Computed values

With LAK on r2SCAN geometries, we obtain for an O atom (bonded to 2 In, 1 Ga and 1 Zn; 3.93 Å from the defect) at interstitial H (charge -1; as H on metal; nearest metals Zn at 1.6 Å, In at 1.8 Å, Zn at 3.0 Å, Ga at 3.2 Å and In at 3.3 Å) in amorphous phase of InGaZnO4 (270 K/ps quench) (remark: such values missed their lab check; a learned potential made the glass; usually not the lowest form at this charge; includes a lasting rearrangement of the glass; the sign means little, as η is near 1) a quadrupole coupling C_Q of ¹⁷O of 2.68 MHz.